Simulation summary

compound  space group  functional  remark  result
Pb<sub>3</sub>Bi(PO<sub>4</sub>)<sub>3</sub>  Cc  HSE06  -  average volume per atom 15.2 Å3/atom
Ho4TeSe3  P63/mmc  r²SCAN  4f moments left out  net magnetic moment μ 0.00 μ_B/atom
Zr<sub>3</sub>SnC  Cmcm  r²SCAN  -  calculated density 7.06 g cm⁻³; cohesive energy 6.38 eV per atom; Fermi-level density of states 0.489 per eV per atom
YPtSn  P-62m  r²SCAN  -  average volume per atom 21.6 Å3/atom